Within AM05, TiPtCu2 (Cmcm) is found to have a N(E) within ~0.2 eV of E_F of 0.893 states/eV per atom.
Within HSE06, ordered Hg0.25Zn0.75S0.5Se0.5 (Pm) (+3% uniaxial strain along [100], other dimensions held) is found to have a calculated E_gap of 1.7 eV.
Within HSE06, LaRh3Al2 (P6/mmm) is found to have an average volume per atom of 17 Å3/atom.
alpha-lithium boron nitride was studied in HSE06, where its calculated E_gap equals 4.7 eV.